First-principles data

rev-vdW-DF2 run on PbTiS3 (R3m), +3% uniaxial strain along [11-20], other dimensions held finished: calculated E_gap = 0.0 eV
WC run on InGaAl2P4 (#111), -2.4% axial strain in the [001] direction finished: calculated E_gap = 1.5 eV
LDA run on ScGaO3 (#148) finished: calculated E_gap = 4.4 eV
PBEsol run on CuMnAs (#25), +1% biaxial (001) strain at constant perpendicular cell length finished: calculated E_gap = 0.0 eV
LDA run on AlB3N4 (#38), at a pressure of 0.5 GPa finished: calculated E_gap = 2.3 eV
GW (G₀W₀@PBE) run on thortveitite-type In2Si2O7 finished: calculated E_gap = 4.7 eV
vdW-DF run on La2PbS4 (#122), -1.5% axial strain in the [110] direction finished: calculated E_gap = 2.2 eV
GW (G₀W₀@PBEsol) run on rock-salt BaTe (Fm-3m) finished: calculated E_gap = 2.6 eV
PBE+D3 run on AsTe (Fm-3m), +1.6% uniaxial strain along [111] finished: calculated E_gap = 0.0 eV
PBE+D3(BJ) run on rock salt CdS finished: calculated E_gap = 0.2 eV; vs experimental value: CdS (wurtzite, P63mc): band gap = 2.42 eV (at Γ)
PBEsol run on Cd2ZnTe3 (Imm2), +0.75% uniaxial strain along [001] finished: calculated E_gap = 0.7 eV
PBE0 run on CdZn2S3 (#156), +2.4% biaxial (0001) strain at constant perpendicular cell length finished: calculated E_gap = 3.0 eV